Simulation summary

MgRh₁.₅Al₀.₅O₄ [Fd3̄m, no. 227], random-alloy phase by DFT-HSE06 -> calculated band-gap energy 3.4 eV
Y₁.₇₅Gd₀.₂₅Ti₂O₇ [Fd3̄m, no. 227], random-alloy phase by DFT-HSE06 -> calculated band-gap energy 4.5 eV
orthorhombic Ti₂Ba₃S₇ [Cmmm, no. 65] by r2SCAN+rVV10 -> calculated band-gap energy 0.1 eV
Ti₀.₈₈₁Ge₀.₁₁₉O₂ [P4₂/mnm, no. 136], random-alloy phase by DFT-HSE06 -> calculated band-gap energy 3.4 eV
PtGeTe4 [C2/m] by r2SCAN+rVV10 -> calculated band-gap energy 0.0 eV
1T-Ta₂CS₂ [P3̄m1, no. 164] by r2SCAN+rVV10 -> calculated band-gap energy 0.0 eV
hexagonal Ta₃FeS₆ [P6₃22, no. 182] by DFT-r2SCAN -> calculated band-gap energy 0.0 eV [observed: band gap 0 eV (metallic, no gap)]
GaS₀.₆₃₆Te₀.₃₆₄ [P6₃/mmc, no. 194], random-alloy phase by DFT-HSE06 -> calculated band-gap energy 2.0 eV
InRhCl6 [C2] by r2SCAN+rVV10 -> calculated band-gap energy 2.1 eV
kotoite-type Co₃B₂O₆ by r2SCAN+U -> calculated band-gap energy 3.2 eV
Cu₃V₀.₅As₁.₅O₈ [P1̄, no. 2], random-alloy phase by DFT-HSE06 -> calculated band-gap energy 3.7 eV
Gd₀.₂₅In₁.₇₅O₃ [Ia3̄, no. 206], random-alloy phase by DFT-HSE06 -> calculated band-gap energy 2.9 eV